Calculated properties

| Crystal | Case | Method | Nearest-neighbour Rh–O distance, charge state +2 [Å] | Distance of the Rh atom from the lattice site, charge +2 [Å] | Nearest-neighbour Rh–O distance, charge state +1 [Å] | Distance of the Rh atom from the lattice site, charge +1 [Å] | Nearest-neighbour Rh–O distance, charge state 0 [Å] | Distance of the Rh atom from the lattice site, charge 0 [Å] |
|---|---|---|---|---|---|---|---|---|
| tetragonal TiPbO₃ | Rh-on-Pb substitution | DD-RSH-CAM | 1.87 | 1.20 | 1.94 | 1.03 | 2.01 | 1.60 |